Simulation summary

[PBEsol] LaFeF6 (Fm-3m), (001) surface, 12.8 Å film: electron affinity χ = 6.02 eV
[rMS-RPBEl] (100) Li4OBr2 surface (I4/mmm), slab thickness = 5.8 Å: electron affinity χ = 1.47 eV
[HSE06] Rb2AgCoCl6 (rubidium silver cobalt chloride) (P-3m1), (10-10) surface, slab thickness = 11.8 Å: electron affinity χ = 3.33 eV
[r2SCAN] HfWSi2C4 (P3m1), (11-20) surface, 8.0 Å film: electron affinity χ = 3.89 eV